Computed values

At the RPBE//r2SCAN+rVV10 level, the reaction Si* + HCOOH(g) → Si(HCOO)* + H* (on O) at a top Si atom (originally bonded to 4 O) on a-SiO2 with 1.4 free OH/nm² (periodic surface cell, 1.45 nm² in area) (remark: not checked against measurements; a state may be metastable; one patch of a glass that a learned potential made; the site is in a strained three-membered ring; the surface is metastable, as it has a lower form) shows a ligand-uptake reaction energy of -0.82 eV.
According to r2SCAN+rVV10, ZrCl4 on the fully Si–OH terminated Si(111) surface (0.87 intact molecules per nm²) (remark: an idealized termination; at best metastable, as a reacted form is lower in r2SCAN+rVV10) has a deformation energy of the surface of 1.29 eV, an adsorbate strain energy (distortion/interaction analysis) of 1.44 eV, an interaction energy of the strained adsorbate and surface in the distortion/interaction analysis of -3.87 eV, a nonlocal correlation contribution to the adsorption energy (dispersion) of -0.50 eV, a ΔZPE of adsorption of 0.02 eV and a maximum harmonic frequency of the adsorbate of 392 cm⁻¹.
According to rev-vdW-DF2, CH3CH2OH(ads) → CH2CH2OH(ads) + H(ads) on Ru(0001) with 1.3 nm⁻² of preadsorbed hexafluoroacetylacetonate (1.59 nm² cell, hfac: hexafluoroacetylacetonate) (remark: this method missed its lab check on clean surfaces' barriers) has a forward barrier E_a,fwd, referenced to the adsorbed reactant of 0.77 eV and an activation barrier for the back reaction starting from separately adsorbed products of 0.91 eV.
At the DD-RSH-CAM level, Pd on Nb's site in ferroelectric LiNbO3 [R3c] (remark: a further charge may be stable; the carriers may be the host's own; a charge may not be stable) shows a highest stable charge state of 5 e.
At the DD-PBE0 on HSE06 geometries level, a Ca–H defect pair (Ca_Y–H_i) in cubic yttrium(III) oxide (charge -1, spin 1/2, on the Y site with 6 O at a mean 2.28 Å, about C1 symmetry, nucleus: Y with 6 O at 2.24 to 2.33 Å and 1 H at 2.32 Å, 2.32 Å from the atom with the most spin) (remark: this charge is never the stable one) shows an integrated spin magnetization in the atom's Voronoi volume of -0.005 electrons.
At the rev-vdW-DF2 level, the reaction Ni(dmap)2* → Ni(CH3N(CH3)CH2C(CH3)O)(dmap)* + H* on Al/Ni-terminated NiAl(110) precovered with 1.8 CH3CH(CH2)CH3 per nm² (1.64 nm² cell, dmap: 1-dimethylamino-2-propoxide) (remark: this method missed its lab check on clean surfaces' barriers; the barrier may be far too high, as the path may not begin at the reactant's lowest pose; any barrier to entering the layer is left out) shows a transition-state energy relative to the gas-phase reactant of -0.64 eV.
According to harmonic transition-state theory on r2SCAN+rVV10//rev-vdW-DF2, the dissociation of adsorbed CH3OH to adsorbed CH3 and OH on the Ir(211) surface with CH2CHCH2 preadsorbed at a coverage of 1.8 nm⁻² (slab area 1.09 × 10⁻¹⁴ cm² per cell) (remark: the same calculation in rev-vdW-DF2 missed its lab check on clean surfaces' barriers) has a log10 k_fwd (s⁻¹) at 200 °C of -3.1, a log10 k_fwd (s⁻¹) at 300 °C of -0.3, a log10 k_fwd (s⁻¹) at 400 °C of 1.7, a log10 of the reverse rate constant in s⁻¹ at 300 °C, per site at unit coverages of -12.0 and a log10 of the probability of reaction per impinging gas molecule at 300 °C, provided the layer does not block it of -9.3.
According to HISS, a near-interface Si dangling bond with three Si back-bonds at HfO2/Si(001) (0.7 Å into the Si from interface 2, the lower (001) face of Si against HfO2, total charge 0, reaction: Si• + H2O → Si-OH + H) (remark: one path at one site in one model; the bonds that change differ from those named; the released atom ends up bonded, not free; only one step of a longer route, starting from an intermediate; not checked against measurements) has an apparent reaction barrier measured from the isolated neutral dangling bond and gaseous H2O of -0.42 eV and an energy of the final state with respect to the neutral dangling bond plus free H2O of -2.31 eV.
At the r2SCAN+rVV10 level, a Cl atom (in Cl2HSi; bonded to Si) of reacted SiHCl3 (split into Cl2HSi (on Cu and O) and Cl (on Cu)) on bare Cu2O(111) (coverage 0.81 per nm²) (remark: another termination may be more stable; the surface is metastable, as it has a lower form; includes a rearrangement of the slab; other products may be lower) shows a Cl–Si bond length of 2.02 Å and a height above the topmost non-hydrogen atom of the adsorbate-free surface of 2.9 Å.
According to DFT (r2SCAN), Mn on the Bi site (MnBi) in Aurivillius-phase SBT [#36] has a net atomic charge of Mn from Bader analysis, defect charge state +4 of 2.06 e, a net atomic charge of Mn from Bader analysis, defect charge state +3 of 2.02 e, a net atomic charge of Mn from Bader analysis, defect charge state +1 of 1.95 e, a net atomic charge of Mn from Bader analysis, defect charge state 0 of 1.77 e and a net atomic charge of Mn from Bader analysis, defect charge state -1 of 1.53 e.
According to hybrid DFT (HSE06), a Sr–Ta defect pair (SrHf–TaHf) in hafnium zirconate (HfZrO4) [#7] (polar orthorhombic phase, Hf and Zr in alternate (001) planes, charge 0, spin 1/2, about C1 symmetry, nucleus: O with 2 Hf at 2.03 to 2.14 Å and 1 Zr at 2.16 Å, 4.56 Å from the atom with the most spin) (remark: this charge is never the stable one) has a ¹⁷O A-tensor eigenvalue of smallest magnitude of -0.03 MHz, a ¹⁷O principal hyperfine coupling constant (middle by magnitude) of 0.07 MHz, a principal component of A(¹⁷O) with the largest absolute value of -8.89 MHz and a core correction A_1c to the ¹⁷O Fermi-contact hyperfine coupling of 2.42 MHz.
At the optB88-vdW//rev-vdW-DF2 level, HCl adsorbed on Si-terminated NbSi2(10-12) precovered with 13.7 F per nm² (1.53 nm² cell) (remark: the same calculation in rev-vdW-DF2 missed its lab check on clean surfaces; the surface itself rearranges; may include a further rebuilding of the surface) shows a surface binding energy of the adsorbate, E_b (negative if bound) of -0.34 eV and a shift in adsorption energy vs. the clean surface (positive if weaker) of -0.07 eV.